Calculated properties

LiPdGe2 (space group Pbam) by r²SCAN -> formation energy -0.3 eV/atom
Zn4Sb2S7 (space group No. 8) by HSE -> calculated band gap 2.2 eV
AsP7 (space group No. 8) by HSE -> calculated least direct gap 0.11 eV
wurtzite MgTe (space group P63mc) by HSE -> calculated band gap 3.4 eV; vs observed: band gap = 3.49 eV (β, wurtzite, direct)
ZnMgLi2N2 (space group No. 160) by r2SCAN+rVV10 -> calculated Kane energy of the transition across the least direct gap 5.24 eV
Ac2GeBr (space group R-3m) by r²SCAN -> phonon-limited resistivity at 300 K 45 μΩ cm
BeScC (space group No. 194) by GGA-PBE -> calculated band gap 0.0 eV
SnPo (space group No. 166) by r2SCAN+rVV10 -> volume 36 Å³/atom